First-principles data

* orthorhombic La₃BiO₇ (Cmcm): derived from AMSET without the carriers' screening of phonons (r2SCAN's bands fitted to HSE06's, with spin-orbit coupling), and from the phonons' Boltzmann equation (r2SCAN) peak figure of merit with holes at 900 K for the lattice scaled from 300 K 0.090
* triclinic Rh₃IrS₆ (P1̄), temperature: 300: derived from AMSET without the carriers' screening of phonons (r2SCAN's bands fitted to HSE06's, with spin-orbit coupling), and from the phonons' Boltzmann equation (r2SCAN+rVV10) peak figure of merit with holes at 900 K for the lattice scaled from 300 K 0.49
* orthorhombic HgBe₂Te₃ (Fdd2), temperature: 300: derived from AMSET without the carriers' screening of phonons (r2SCAN's bands fitted to HSE06's, with spin-orbit coupling), and from the phonons' Boltzmann equation (r2SCAN) peak figure of merit with holes at 900 K for the lattice scaled from 300 K 0.88
* orthorhombic InS (Pnnm): derived from AMSET without the carriers' screening of phonons (r2SCAN's bands fitted to HSE06's, with spin-orbit coupling), and from the phonons' Boltzmann equation (r2SCAN) peak figure of merit with holes at 900 K for the lattice scaled from 300 K 0.26
* tetragonal Li₂Ti₂CoIrSi₂ (I4̄2d), temperature: 900, bands: hse06, carriers: holes, doping: 19: derived from AMSET without the carriers' screening of phonons (r2SCAN's bands fitted to HSE06's, with spin-orbit coupling), and from the phonons' Boltzmann equation (r2SCAN) peak figure of merit with holes at 900 K for the lattice scaled from 300 K 0.8